amorphous InGaZnO4 with 6.9 OH per nm², Cl atom (in BClHO; bonded to B; accepting an H bond from O) of the adsorbed product of the step O-BCl2* + H2O → O-BCl(OH)* + HCl (earlier: BCl3 binds at O-H and loses Cl as HCl), coverage 0.86 per nm² by r2SCAN+rVV10 (remark: one small patch, and a learned potential made the glass; the surface is metastable, as it has a lower form; the product may have lower forms) -> bond distance R(Cl–B) 1.83 Å, hydrogen-bond distance to the H of the donor O–H group 2.49 Å, z coordinate relative to the highest non-hydrogen atom of the slab without adsorbate 1.2 Å